Calculated properties

compound & space group & case & theory & remark & result & experimental value \\
\hline
Hf$_{3}$Se$_{5}$S & - & Te substitutional on S (Te$_{S}$) in a sheet, sublattice concentration 1/4 & optB88-vdW & - & IP 5.80 eV & - \\
hexagonal Nb$_{5}$TaN$_{6}$ & No. 189 & (10$\bar{1}$0)-oriented surface, 13.3 Å thin film & DFT (PBE) & - & DOS within ~0.2 eV of E$_{F}$ 0.404 states/eV per atom & - \\
monoclinic AlGaN$_{2}$ & No. 8 & (010)-oriented surface, 6.3 Å thin film & DFT (PBE) & - & calculated VBM–CBM gap 2.21 eV & - \\
orthorhombic sodium telluride (Na$_{2}$Te) & No. 62 & - & DFT (PBEsol) & - & calculated VBM–CBM gap 1.55 eV & - \\
hexagonal Cr$_{2}$SbTe & No. 187 & (11$\bar{2}$0)-oriented surface, 6.0 Å thin film & HSEsol & doubtful: this k-mesh is coarse for a metal & workfunction 4.74 eV & - \\
monoclinic LaKC$_{4}$ & No. 5 & neutral C-site vacancy (V$_{C}$) (5-fold site), 24-atom host supercell & HSE06@PBE & doubtful & calculated largest energy gap near the Fermi level 1.448 eV & - \\
CaF2-type nickel disilicide & - & (111)-oriented surface, 9.3 Å thin film & DFT (PBEsol) & - & average nearest-neighbor distance ⟨d$_{NN}$⟩ 2.305 Å; slab thickness between the outermost nuclei 7.513 Å; shortest interatomic distance 2.294 Å & - \\
alpha-SnO & P4/nmm & - & DFT-LDA & - & formation enthalpy -1.53 eV per atom & formation enthalpy = -285.8 kJ/mol, or -1.481 eV/atom (298 K) \\
monoclinic GeSi$_{3}$ & No. 10 & - & optB88-vdW & doubtful: it includes the strain energy of another functional's geometry & formation enthalpy 0.02 eV per atom & - \\
monoclinic ReMo$_{2}$S$_{3}$Se$_{3}$ & No. 8 & - & PBE+D3(BJ) & - & formation enthalpy -0.65 eV per atom & - \\
Sr5Ca3 & I4/mmm & - & DFT (PBEsol) & doubtful: it includes the strain energy of another functional's geometry & mixing energy relative to Sr and Ca in the Fm$\bar{3}$m structure 17.47 meV atom⁻¹ & - \\
magnesium telluride (MgTe) & - & (10$\bar{1}$0)-cut slab, thickness ≈ 7 Å & PBEsol+D4 & - & electron affinity 4.14 eV & - \\
rhombohedral Hg$_{2}$STe & No. 160 & (11$\bar{2}$0)-oriented surface, 6.6 Å thin film & DFT (PBE) & - & calculated VBM–CBM gap 0.79 eV & - \\
tetragonal cadmium sulfide (CdS) & No. 119 & neutral Cd-site vacancy (V$_{Cd}$), -0.5% biaxial strain in the (001) plane, 32-atom supercell & DFT (PBE) & - & average nearest-neighbor outward relaxation at the defect site -0.077 Å; largest displacement of a host atom 0.079 Å & - \\
cubic potassium hexafluorosilicate & - & neutral H interstitial defect (H$_{i}$), 36-atom host supercell & DFT-LDA & - & net spin magnetization integrated over the cell 1 μB; highest spin moment of any atom 0.737 μB & - \\
PbSnSSe & - & neutral S on the Se site (S$_{Se}$) in a sheet, 36-atom supercell, referenced to the pure elements & r2SCAN meta-GGA & doubtful: it includes the strain energy of another functional's geometry & ΔE$_{f}$ -0.24 eV & - \\
beta-yttrium disilicate & No. 12 & - & DFT (PBEsol) & - & calculated VBM–CBM gap 4.83 eV & - \\
orthorhombic TaVO$_{4}$ & No. 65 & (100)-oriented surface, 6.6 Å thin film & SevenNet-l3i5 (machine-learned potential) & - & specific surface energy 1.09 J/m^2 & - \\
tetragonal Fe$_{2}$CsAs$_{2}$ & No. 139 & (101)-oriented surface, 3.6 Å thin film & DFT (PBE) & - & DOS within ~0.2 eV of E$_{F}$ 0.679 states/eV per atom; spin polarization near the Fermi level -69.29 %; highest spin moment of any atom 2.128 μB & - \\
monoclinic Ta$_{2}$ZrCaO$_{8}$ & No. 5 & Mo substitutional on Ta (Mo$_{Ta}$) (site 2 of 2), sublattice concentration 1/4 & DFT (PBEsol) & - & cell length a 6.826 Å; b-axis lattice constant 10.70 Å; cell parameter along the c axis 5.000 Å; ⟨d$_{NN}$⟩ (dopant site, 4-fold coordination) 1.877 Å; volume change per atom -0.266 % & - \\
orthorhombic HZO (HfZrO$_{4}$) & No. 65 & (010)-oriented surface, 6.9 Å thin film & DFT (PBE) & - & electron affinity 3.72 eV & - \\
SnSeTe & - & As substituting for Se in a sheet, 14.3% As & PW91 & doubtful & workfunction 5.01 eV & - \\
L12 Pt$_{3}$Zn & - & - & RPBE & doubtful: it includes the strain energy of another functional's geometry & formation enthalpy -0.31 eV per atom & - \\
monoclinic Zn$_{2}$MnCd$_{3}$O$_{6}$ & No. 8 & - & PET-OMat-S (machine-learned potential) & - & mean atomic volume 14.9 Å³ per atom & - \\
hexagonal silica (SiO$_{2}$) & No. 182 & As substitutional on O (As$_{O}$) (site 2 of 2), sublattice concentration 1/24 & DFT (PBE) & - & cell length a 5.076 Å; cell parameter along the c axis 8.898 Å; ⟨d$_{NN}$⟩ (dopant site, 2-fold coordination) 2.273 Å; volume change per atom 2.116 % & - \\
monoclinic Ge$_{2}$Si & No. 12 & (100)-oriented surface, H-terminated 17.8 Å slab & DFT-LDA & - & IP 4.31 eV & - \\
AlBN2 & - & (11-20) film, about 7 Å thick ({110} on the underlying cubic axes), with As for the outermost Al & DFT (PBEsol) & - & average nearest-neighbor distance ⟨d$_{NN}$⟩ 1.612 Å; thickness excluding van der Waals radii 6.337 Å; distance from a substituted site to the nearest host atom in the film 1.909 Å & - \\
orthorhombic Ni$_{3}$Pd$_{2}$IrSi$_{3}$ & No. 38 & - & r2SCAN meta-GGA & - & mean separation ⟨d⟩ between iridium and its 11 closest neighbors 2.653 Å & - \\
L12 AgCu$_{3}$ & - & neutral Cu on the Ag site (Cu$_{Ag}$), in the silver-rich limit, using a cell of 32 atoms & r2SCAN meta-GGA & - & ΔE$_{f}$ -0.38 eV & - \\
TaWN2 & P-6m2 & - & DFT (PBE) & - & cell length a 2.913 Å; cell parameter along the c axis 5.797 Å; ρ 15.31 g/cc; average nearest-neighbor distance ⟨d$_{NN}$⟩ 2.214 Å; shortest interatomic distance 2.209 Å & - \\
orthorhombic AlInSb$_{2}$ & No. 31 & - & DFT (PBEsol) & - & cell length a 4.474 Å; b-axis lattice constant 7.732 Å; cell parameter along the c axis 7.351 Å & - \\
cubic YAg & No. 221 & neutral Y on the Ag site (Y$_{Ag}$), in the yttrium-rich limit, using a cell of 32 atoms & revTPSS & doubtful: it includes the strain energy of another functional's geometry & ΔE$_{f}$ 1.07 eV & - \\